Simulation summary

With B3LYP-D4/C-PCM, we obtain for the wet-etch step in which aqueous F⁻ breaks the B-N bond of the SiBN cluster model B(OH)₂-NHSiH₃ (3 further explicit waters, etchant at 1 mol/L, associative path) (remark: this method missed its lab check) a Gibbs free energy at 25 °C of the upper point relative to the lower point (points taken from the ωB97M-V barrier) of 76.8 kJ mol⁻¹.
Calculations on an In atom (neighbours O at 2.03, 2.11, 2.13 and 2.38 Å; nearest metal In at 3.14 Å; 1.42 Å from the defect) with the most spin in its sphere at an O vacancy (charge +1; the missing O was bonded to 3 In and 1 Zn; nearest metals In at 1.4 Å, In at 2.5 Å, In at 2.6 Å, Zn at 2.6 Å and Zn at 3.6 Å) in amorphous multicomponent oxide with In, Ga and Zn cations in a mole ratio of 2:1:1 with HSE06 on r2SCAN geometries (remark: a learned potential made the glass; it may ionize in a larger cell; this form is never the stable one in HSE06) yield a s-orbital spin population in the atom's PAW sphere of 0.146 electrons, a p-electron spin moment of the atom within its PAW sphere of 0.049 electrons and a d-orbital spin population in the atom's PAW sphere of 0.003 electrons.
Calculations on an In atom (bonded to 5 O at 2.11 to 2.35 Å) in amorphous InGaZnO4 (cooled at 3 K/ps) (defect-free, quenched sample 1) with r2SCAN meta-GGA (remark: such values missed their lab check, which had only other elements; a learned potential made the glass) yield a ¹¹⁵In C_Q of -201 MHz and an electric field gradient asymmetry parameter of 0.20.
Calculations on the reaction O-H* + MoOF4 → O-MoOF3* + HF on model SiOCH: methylated a-SiO₂, 2.8 Si-CH₃ nm⁻², 1.4 OH nm⁻² (1.45 nm² cell) with optB88-vdW//r2SCAN+rVV10 (remark: r2SCAN+rVV10 missed its lab check on barriers; one patch of a glass that a learned potential made; the slab may have a lower form) yield a reaction barrier from the adsorbed state of 0.81 eV and a transition-state energy referenced to the reactants at infinite separation of -0.07 eV.